- C1 Fe2 Ru1 Sc1 in P4/mmm: r2SCAN+SOC orbital magnetic moment of iron with spins along c 0.049 Bohr magnetons
- F6 Li1 Tc1 Tl1 in P$\bar{3}$1c: r2SCAN+SOC orbital magnetic moment of technetium with spins along c -0.054 Bohr magnetons, orbital magnetic moment of fluorine with spins along c 0.003 Bohr magnetons, Tc orbital moment for magnetization along [1 $\bar{1}$ 0] -0.053 Bohr magnetons, F orbital moment for magnetization along [1 $\bar{1}$ 0] 0.003 Bohr magnetons
- Fe2 S3 Ta1 in P2$_{1}$/m: r2SCAN+SOC Ta orbital moment for magnetization along [1 0 −0.93] -0.041 Bohr magnetons
- Co2 Ir2 Rh1 in P$\bar{3}$m1: r2SCAN+SOC orbital magnetic moment of iridium with spins along c -0.003 Bohr magnetons, Co orbital moment for magnetization along the a axis 0.079 Bohr magnetons, Ir orbital moment for magnetization along the a axis 0.003 Bohr magnetons
- La1 Ni12 in I4/mmm: r2SCAN+SOC orbital magnetic moment of lanthanum with spins along c -0.011 Bohr magnetons, La orbital moment for magnetization along the a axis -0.010 Bohr magnetons
- Mn2 Pt9 Zr1 in P4/mmm: r2SCAN+SOC orbital magnetic moment of zirconium with spins along c 0.008 Bohr magnetons, orbital magnetic moment of manganese with spins along c 0.023 Bohr magnetons, Zr orbital moment for magnetization along the a axis 0.010 Bohr magnetons, Mn orbital moment for magnetization along the a axis 0.023 Bohr magnetons
- Bi3 Mn1 Na4 S8 in R$\bar{3}$m: r2SCAN+SOC orbital magnetic moment of manganese with spins along c 0.004 Bohr magnetons, Mn orbital moment for magnetization along the a axis 0.004 Bohr magnetons
- Fe1 Ga1 Mn2 O6 in P1: r2SCAN+SOC Fe orbital moment for magnetization along [−0.23 1 −0.58] 0.021 Bohr magnetons, Fe orbital moment for magnetization along [−0.68 0.47 1] 0.021 Bohr magnetons
- Cs3CrF7 in Pbam: r2SCAN+SOC orbital magnetic moment of chromium with spins along c -0.041 Bohr magnetons, Cr orbital moment for magnetization along the a axis -0.039 Bohr magnetons
- Cr1 Cu1 S2 in P3m1: r2SCAN+SOC orbital magnetic moment of chromium with spins along c -0.017 Bohr magnetons
- MnRh5Al4 in P4/mmm: r2SCAN+SOC orbital magnetic moment of manganese with spins along c 0.016 Bohr magnetons, Mn orbital moment for magnetization along the a axis 0.016 Bohr magnetons
- Cr1 Lu1 O2 in P2/c: r2SCAN+SOC orbital magnetic moment of chromium with spins along c -0.017 Bohr magnetons, Cr orbital moment for magnetization along the b axis -0.016 Bohr magnetons
- Au1 Mn1 Ti2 in P4/mmm: r2SCAN+SOC orbital magnetic moment of manganese with spins along c 0.011 Bohr magnetons, Ti orbital moment for magnetization along the a axis -0.011 Bohr magnetons, Mn orbital moment for magnetization along the a axis 0.008 Bohr magnetons
- Sc5Mn2C7 in Cmmm: r2SCAN+SOC Mn orbital moment for magnetization along the b axis -0.003 Bohr magnetons, orbital magnetic moment of manganese with spins along c 0.002 Bohr magnetons
- Co2 Pt9 Zn1 in P4/mmm: r2SCAN+SOC orbital magnetic moment of cobalt with spins along c 0.066 Bohr magnetons, Co orbital moment for magnetization along [110] 0.067 Bohr magnetons
- Cu1 Ni1 Pt2 in P4/mmm: r2SCAN+SOC orbital magnetic moment of nickel with spins along c 0.051 Bohr magnetons, orbital magnetic moment of platinum with spins along c 0.050 Bohr magnetons, Ni orbital moment for magnetization along [110] 0.005 Bohr magnetons, Pt orbital moment for magnetization along [110] 0.073 Bohr magnetons